Compound & System & Theory & Remark & ²H QCC (C_Q) [MHz] & Quadrupolar asymmetry parameter ηQ \\
\hline
non-crystalline InGaZnO₄ & H atom (neighbours Ga at 1.60 Å (which has 3 O), In at 2.19 Å (4 O); nearest O at 2.56 and 2.74 Å) at an O vacancy holding two H (charge 0; as two H on metals; the missing O was bonded to 1 In, 1 Ga and 1 Zn; nearest metals Ga at 1.8 Å, Zn at 2.2 Å, In at 2.3 Å, Zn at 2.8 Å and Ga at 3.6 Å) & HSE06 on r²SCAN geometries & such values missed their lab check, which had only other elements; a learned potential made the glass; includes a lasting rearrangement of the glass & 0.072 & 0.23 \\